Simulation summary

Calculations on an O atom (bonded to 3 In and 1 Zn; 3.80 Å from the defect) at an O vacancy holding one H (charge +1; as H on metal; the missing O was bonded to 2 In, 1 Ga and 1 Zn; nearest metals Zn at 2.0 Å, In at 2.1 Å, Ga at 2.3 Å, In at 2.5 Å and Zn at 3.2 Å) in amorphous In-Ga-Zn oxide (In:Ga:Zn = 3:1:2) with DFT-r2SCAN (remark: not checked against measurements; a learned potential made the glass; without the cell's charged background, about 0.2 eV higher per unit of positive charge; with the core hole its sign may differ) yield an initial-state O 1s binding-energy shift (relative to its element's mean in the defect-free film) of 0.02 eV and an initial-state O 1s binding-energy shift (relative to the same atom without the defect) of 0.18 eV.